First-principles data

Within HSE06 + one-dimensional multiphonon theory, interstitial N in beta-Ga2O3 [C2/m] (net spin 2 μB at charge +1 and 1 μB at charge 0, in a metastable form at charge +1) (remark: the host also self-traps holes; such values missed their lab check badly, and real capture can be far faster) is found to have a direct multiphonon capture cross-section at 300 K (hole capture at charge 0) of 4.7e-17 cm², a direct multiphonon capture cross-section at 150 K (hole capture at charge 0) of 3.5e-17 cm², a direct multiphonon capture cross-section at 450 K (hole capture at charge 0) of 7.2e-17 cm², a direct multiphonon capture coefficient at 300 K (hole capture at charge 0) of 2.8e-10 cm³/s and an activation energy of the capture cross-section near 300 K (hole capture at charge 0) of 0.02 eV.
A S substitutional on O in IGZO [P2/m, #10] (ordered-cation cell, O site, neighbours 2 Ga + 2 Zn, d_avg = 1.99 Å, M = 1 μB (q = +3), M = 0 μB (q = +2), metastable at q = +3) was studied in DD-r²SCAN + one-dimensional multiphonon theory with HSE06 coupling (remark: one charge is never the lowest (negative U); an unsure charge correction; the repulsion is overstated; such values missed their lab check badly, and real capture can be far faster), where its direct multiphonon capture cross-section at 300 K (hole capture at charge +2) equals 1.7e-21 cm².
Interstitial Rh in monoclinic hafnium oxide [P2_1/c, #14] (M_tot = 1 μ_B at q = +2, M_tot = 0 μ_B at q = +1) was studied in r²SCAN + one-dimensional multiphonon theory with HSE06 coupling (remark: the host also self-traps holes; depends on where the coupling is taken; such values missed their lab check badly, and real capture can be far faster), where its direct multiphonon capture cross-section at 300 K (hole capture at charge +1) equals 5.8e-19 cm².
Within HISS + one-dimensional multiphonon theory with HSE06 coupling, an Ag substitutional on Si in β-silicon nitride (M_tot = 2 μ_B at q = -1, M_tot = 1 μ_B at q = -2) (remark: from an extrapolated curve; other routes probably dominate; such values missed their lab check badly, and real capture can be far faster) is found to have a direct multiphonon capture cross-section at 300 K (hole capture at charge -2) of 7.8e-19 cm².
Within r²SCAN + one-dimensional multiphonon theory with HSE06 coupling, a Ga–vacancy defect pair (Ga_Si–V_C) in 4H-silicon carbide (on the hexagonal site of Si and the quasi-cubic site of C, magnetic moment 1 μB at charge 0 and 0 μB at charge -1, metastable configuration at charge 0) (remark: a lower electronic state was found; such values missed their lab check badly, and real capture can be far faster) is found to have a direct multiphonon capture cross-section at 300 K (electron capture at charge 0) of 3.7e-16 cm².
A Fe–H defect pair (Fe_i–H_i) in diamond cubic silicon (total magnetization (μB): 2 for q = +1, 3 for q = 0, metastable minimum for q = 0) was studied in r²SCAN + one-dimensional multiphonon theory with HSE06 coupling (remark: one vibration describes it poorly; from an extrapolated curve; near or past the s-wave limit, so it only shows fast capture; such values missed their lab check badly, and real capture can be far faster), where its direct multiphonon capture cross-section at 300 K (electron capture at charge +1) equals 9e-14 cm².
Within HISS + one-dimensional multiphonon theory with HSE06 coupling, Ir on Ga's site in wurtzite GaN [P63mc] (net spin 0 μB at charge +2 and 1 μB at charge +1) (remark: from an extrapolated curve; other routes probably dominate; such values missed their lab check badly, and real capture can be far faster) is found to have a direct multiphonon capture cross-section at 300 K (electron capture at charge +2) of 5.8e-24 cm².